Simulation summary

HSE predicts that ZnCo2F6 (P-31m, no. 162) has a theoretical minimum direct band gap of 4.67 eV.

r²SCAN gives EuPdPb2 (Cmcm, no. 63) a ρ × λ (worst axis) of 29.0 ×10⁻¹⁶ Ω m².

r²SCAN+rVV10 predicts that TlHfH2Cl8 (C2/m) has a Re(ε) at 633 nm of 3.3 and an imaginary dielectric function ε2(633 nm) of 0.44.

r²SCAN gives La2MnAgAs2O2 (P-4m2) a Bader volume averaged over La sites of 20.1 Å^3, a Bader volume averaged over Mn sites of 13.7 Å^3, a Bader volume averaged over Ag sites of 19.9 Å^3, a Bader volume averaged over As sites of 28.0 Å^3 and a Bader volume averaged over O sites of 13.5 Å^3.

r²SCAN+rVV10 gives Ag2HgSnSe2S2 (C2, no. 5) a mean Bader charge on silver atoms of 0.38 e, a mean Bader charge on mercury atoms of 0.51 e, a mean Bader charge on tin atoms of 1.42 e, a mean Bader charge on selenium atoms of -0.58 e and a mean Bader charge on sulfur atoms of -0.77 e.

r²SCAN gives Sc4Ir2Al (R-3m) a Bader volume averaged over Sc sites of 11.6 Å^3, a Bader volume averaged over Ir sites of 35.0 Å^3 and a Bader volume averaged over Al sites of 18.3 Å^3.

r²SCAN shifted to the HSE06 gap predicts that Li2La3CmSb2O12 (P1, no. 1) has a refractive index at 589 nm at 13° to the c axis of 1.98, a refractive index at 589 nm in a direction 6° from the b axis of 2.00 and a refractive index at 589 nm for light polarized at 13° to a of 2.01.

r²SCAN+rVV10 predicts that La2PtTe (P63/mmc, no. 194) has an unscreened free-carrier plasma energy ħω_p of 1.55 eV, a minimum unscreened plasma energy over polarizations of 1.02 eV, an energy of the lowest plasmon mode of 12.52 eV, a solar absorptivity of the opaque material of 58 %, a visible light transmission (VLT) through a 10 nm film of 59 % and a spectral extent of optical hyperbolicity of 0.12 eV.